First-principles data

| Compound | System | Functional | Remark | Ge 3d5/2 core ionization energy (relative to the vacuum level of the surface with no adsorbate, calibrated using one experimental peak) [eV] | ΔEB(Ge 3d5/2) relative to the substrate line [eV] |
|---|---|---|---|---|---|
| bare Ge(100), with buckled dimers (p(2×2)) | surface Ge atom (bonded to 3 Ge, and to Al of the adsorbate; 0.3 Å below the adsorbate-free surface's top heavy atom) beside intact adsorbed AlMe2Cl, coverage 0.78 per nm² | PBEsol ΔSCF on r2SCAN+rVV10 geometries | its lab check passed, but had no case like this; a 3p hole stands in for the 3d one; at best metastable, as a reacted form is lower | 33.55 | -0.27 |